Calculated properties

## Sr-substituted Pbca Hf0.5Zr0.5O2 (antipolar orthorhombic), Sr/(all cations) = 3.12%, compensating O vacancy site fraction = 1.56%, coherent with the (001) plane of the polar phase at +1% biaxial strain, in its own most stable orientation, one SQS supercell (Zr16Hf15SrO63)
r2SCAN+rVV10 results
effective coordination number of Sr: 6.3
mean interatomic distance from Sr to its bonded neighbors: 2.467 Å
effective coordination number of Hf: 6.7
mean interatomic distance from Hf to its bonded neighbors: 2.132 Å
effective coordination number of Zr: 6.7
mean interatomic distance from Zr to its bonded neighbors: 2.150 Å

## aqueous reaction with reactants SiF3(SiF3) and H2O2 and products SiF3(OSiF3) and H2O, purely implicit solvation in pure water, undissociated molecules at 1 M
DLPNO-CCSD(T)/CBS//B3LYP-D4 plus ωB97M-V/SMD solvation results
remark: checked against only a few measurements
Δ_rG(25 °C): -600.0 kJ mol⁻¹